Calculations on ordered AlP0.5As0.5 [Cm] with MACE-MPA-0 (machine-learned potential) yield an energy relative to the Cc phase of 0.01 meV atom⁻¹.
Calculations on zinc-blende Si0.5Ge0.5 with Tersoff (force field) yield an energy relative to the Cc phase of 1.50 meV atom⁻¹.
With WC, we obtain for O2Si [P6222] (remark: doubtful: it includes the strain energy of another functional's geometry) an energy relative to the Cc phase of 10.43 meV atom⁻¹.